DFT results

According to DFT-r2SCAN, CuFeC2O6 (R-3) (-0.75% biaxial strain in the (0001) plane) has a largest spin moment on one atom of 1.417 μB.